Calculated properties

| formula | system | method | remark | result |
|---|---|---|---|---|
| wurtzite ZnO doped with 25% Ca on the cation sites | (0001) growth plane, -2% biaxial strain, disorder represented by a single quasi-random Zn36Ca12O48 supercell | DFT (PBEsol) | not checked against measurements | lattice constant a 3.298 Å; lattice constant c 5.381 Å |
| layered hexagonal AlN co-doped with 8.33 cat% Mg and 8.33 cat% Hf, held flat | film constrained in plane to the (0001) net of the wurtzite phase, equibiaxial strain +3%, alloy modeled by one Al40Mg4Hf4N48 SQS | r2SCAN+rVV10 | not checked against measurements | lattice constant a 3.266 Å; lattice constant c 4.324 Å |
| layered hexagonal AlN co-doped with 8.33 cat% Mg and 8.33 cat% Ti, held flat | film constrained in plane to the (0001) net of the wurtzite phase, equibiaxial strain +1%, alloy modeled by one Al40Mg4Ti4N48 SQS | DFT-LDA | not checked against measurements | lattice constant a 3.162 Å; lattice constant c 4.307 Å |
| layered hexagonal phase of GaN with an indium cation fraction of 16.7%, constrained to stay flat | film constrained in plane to the (0001) net of the wurtzite phase, equibiaxial strain -2%, alloy modeled by one Ga40In8N48 SQS | DFT-LDA | not checked against measurements | lattice constant a 3.146 Å; lattice constant c 5.586 Å |
| polar o-Hf0.75Zr0.25O2 with 6.25% of the cations replaced by Gd and 1.56% of the O sites left vacant as compensation | stress-free, Hf23Zr7Gd2O63 SQS supercell, one configuration | hybrid DFT (HSE06) | not checked against measurements | lattice constant a 5.270 Å; lattice constant b 5.059 Å; lattice constant c 5.099 Å |
| layered hexagonal AlN co-doped with 8.33 cat% Zn and 8.33 cat% Hf, held flat | film constrained in plane to the (0001) net of the wurtzite phase, equibiaxial strain -2%, alloy modeled by one Al40Zn4Hf4N48 SQS | DFT (r2SCAN) | not checked against measurements | lattice constant a 3.102 Å; lattice constant c 4.691 Å |
| KNbO3 with the perovskite structure | film orientation: (110), biaxial strain: 0%, SG: R3m, axes: pseudocubic, a ≤ b | DFT-LDA | not checked against measurements; one mode may be slightly unstable | lattice constant a 3.965 Å; lattice constant b 3.965 Å; lattice constant c 3.964 Å; volume per formula unit 62.31 Å³; mean bond angle at the anions that join octahedra 173.4 degrees |
| layered hexagonal AlN co-doped with 8.33 cat% Ca and 8.33 cat% Zr, held flat | film constrained in plane to the (0001) net of the wurtzite phase, equibiaxial strain -2%, alloy modeled by one Al40Ca4Zr4N48 SQS | r2SCAN+rVV10 | not checked against measurements | lattice constant a 3.142 Å; lattice constant c 4.732 Å |
| perovskite SrHfO3 supercell of 8 formula units with 1 Hf replaced by In and 1 H added interstitially | most favorable arrangement found, cell and ions relaxed, space group P1, referred to pseudo-cubic axes a ≤ b ≤ c | DFT-LDA | not checked against measurements | lattice constant a 4.035 Å; lattice constant b 4.051 Å; lattice constant c 4.058 Å; volume per formula unit 66.34 Å³; mean bond angle at the anions that join octahedra 154.5 degrees; largest deviation of a cell angle from 90° 0.8 degrees |
| (001) superlattice composed of the perovskites SrTiO3 and SrHfO3 | 1/3 superlattice, fully relaxed, space group Pc, pseudocubic axes with a ≤ b | r2SCAN+rVV10 | not checked against measurements | lattice constant a 4.046 Å; lattice constant b 4.046 Å; lattice constant c 4.027 Å; volume per formula unit 65.90 Å³; mean bond angle at the anions that join octahedra 159.9 degrees; largest deviation of a cell angle from 90° 0.1 degrees |
| perovskite BaZrO3 supercell of 8 formula units with 1 Zr replaced by Sc and 1 H added interstitially | Pm-symmetry configuration, lowest in energy of those found, stress σ = 0, pseudocubic directions with c ≥ b ≥ a | DFT (PBEsol) | not checked against measurements | lattice constant a 4.156 Å; lattice constant b 4.184 Å; lattice constant c 4.198 Å; volume per formula unit 72.99 Å³; mean bond angle at the anions that join octahedra 171.3 degrees; largest deviation of a cell angle from 90° 0.5 degrees |
| rutile-based superlattice of TiO2 and SnO2 layered parallel to the (100) plane | 7 + 1 cation layers per period, relaxed at zero stress, P2/m, referred to the ideal rutile unit cell axes | DFT-LDA | not checked against measurements; the rutile cell can't hold a distortion that may lower it | lattice constant a 4.580 Å; lattice constant b 4.572 Å; lattice constant c 2.951 Å; volume per formula unit 30.90 Å³ |